First-principles data

RbNa2NbO4 (space group P21/m)
functional: HSE06 hybrid DFT
calculated E_gap: 5.37 eV

RuW7S16 (space group Cm)
functional: HSE06+D3
calculated E_gap: 1.08 eV

Mo3S4 (space group R-3)
functional: HSE06 hybrid DFT
calculated E_gap: 0.00 eV
measured: band gap 0 eV (Mo6PbS8 type, a metal, no gap)

Mg2Si2As3P (space group C2)
functional: HSE06 hybrid DFT
calculated E_gap: 1.84 eV

Na3AlP2 (space group Ibam)
functional: HSE06 hybrid DFT
calculated E_gap: 2.20 eV

Co2Ge (space group Pnma)
functional: r2SCAN meta-GGA
calculated E_gap: 0.00 eV
measured: Co2Ge (hexagonal, P63/mmc): band gap 0 eV (metallic, no gap)

PbGeTeO6 (space group P312)
functional: HSE06 hybrid DFT
calculated E_gap: 3.46 eV

CuGeAsS (space group I212121)
functional: r2SCAN meta-GGA
calculated E_gap: 0.26 eV

BaBiO(BO3) (space group Pnma)
functional: r²SCAN+rVV10
calculated E_gap: 4.09 eV

Cu3TaSe2S2 (space group Cmm2)
functional: r2SCAN meta-GGA
calculated E_gap: 1.88 eV

Cu8Cd4Sn3TaTe8Se8 (space group Imm2)
functional: r²SCAN+rVV10
calculated E_gap: 0.00 eV

NdAlO3 (space group R-3c)
functional: HSE06 hybrid DFT
remark: 4f levels left out
calculated E_gap: 5.74 eV

CsMo3Se3 (space group P63/m)
functional: HSE06 hybrid DFT
calculated E_gap: 0.00 eV

Mg2CdZnS4 (space group I-42m)
functional: DD-r²SCANH with spin-orbit coupling
calculated E_gap: 4.25 eV

TiO(SO4) (space group Pnma)
functional: an optimally tuned hybrid
calculated E_gap: 4.35 eV

CuAu-ordered In0.5Ga0.5Sb, start: HSE06
functional: GW (G0W0@HSE06)
calculated E_gap: 0.47 eV
measured: In0.5Ga0.5Sb (alloy, F-43m): band gap 0.43 eV

Y2Hf2N3 (space group C2/m)
functional: r²SCAN+rVV10
calculated E_gap: 0.00 eV

CaLa2S2F4 (space group I4/mmm)
functional: r2SCAN meta-GGA
calculated E_gap: 2.15 eV

AgScSe2 (space group R3m)
functional: HSE06 hybrid DFT
calculated E_gap: 1.73 eV

SrIn2O4 (space group Fd-3m)
functional: HSE06 hybrid DFT
calculated E_gap: 3.30 eV
measured: SrIn2O4 (tunnel structure, Pnma): band gap 3.6 eV

Mg3Si4O10(O2) (space group Cc)
functional: DD-RSH-CAM
calculated E_gap: 9.23 eV

Mn3B2 (space group P4/mbm)
functional: r2SCAN meta-GGA
calculated E_gap: 0.00 eV

Cu8Ag (space group I4/mmm)
functional: r2SCAN meta-GGA
calculated E_gap: 0.00 eV

MgNb8Mo7O32 (space group Cm)
functional: r²SCAN+U
calculated E_gap: 1.05 eV

Li4Sn3O8 (space group P4132)
functional: DD-RSH-CAM with spin-orbit coupling
calculated E_gap: 6.38 eV

Ba6Ca2Ru3TaO18 (space group P3m1)
functional: HSE06 hybrid DFT
calculated E_gap: 2.55 eV

Ca3GeN3 (space group R-3)
functional: HSE06 hybrid DFT
calculated E_gap: 1.26 eV

Pb7Ni8GaI8O48 (space group P1)
functional: HSE06 hybrid DFT
calculated E_gap: 1.80 eV

Cu24Ta7NbSe32 (space group P-43m)
functional: r²SCANh
calculated E_gap: 2.34 eV

NdCoH6 (space group R-3m)
functional: r²SCAN+rVV10
remark: 4f levels left out
calculated E_gap: 2.02 eV

Ta2Te2Se (space group C2/m)
functional: r²SCAN+rVV10
calculated E_gap: 0.00 eV

Al5O6(BO3) (space group Cmc21)
functional: r2SCAN meta-GGA
calculated E_gap: 5.63 eV